Calculations on a Mg-for-In substitution (site 2 of 2) in Al3As4In2P in R3m (1-in-8 replacement) with SevenNet-0 (machine-learned potential) yield an energy of substitution of -0.8 eV.
With r2SCAN+rVV10, we obtain for the neutral Ni vacancy in strontium nickel germanide SrNi2Ge in P63/mmc (32-atom supercell, referenced to the pure elements) an E_form of 0.5 eV.
With SevenNet-0+D3(BJ) (machine-learned potential), we obtain for AgBr2I in C2/m (remark: doubtful: it relaxed to a cell whose proportions differ from the given one's by over 8%) a wavenumber of the lowest-lying optical phonon at the Brillouin zone centre (negative if imaginary) of 31.54 1/cm.
Calculations on the Mg-Zr-Ir-In compound MgZrIrIn in F-43m with HSE06 yield a calculated maximum bandgap in the neighbourhood of the Fermi energy of 1.131 eV and a calculated energy separation between the highest filled and lowest empty states of 1.131 eV.
With r²SCAN, we obtain for the hafnium zirconium tungsten carbide Hf2Zr2WC5 in R3m a cell parameter a of 3.254 Å and a c-axis length of 39.90 Å.
With MACE-MPA-0 (machine-learned potential), we obtain for the (10-10) surface of VFeSb in P63/mmc (11.3 Å film) a surface energy of 0.8 J m⁻².
With SG4, we obtain for the (11-20) surface of Y3C2 in P-3m1 (7.2 Å film) a conduction band minimum below the vacuum level of 2.2 eV.
With HISS, we obtain for a Br-for-Se substitution in scandium selenide Sc5Se4 in I4/m (1-in-12 replacement) a DOS within ~0.4 eV of EF of 0.596 states/eV per atom.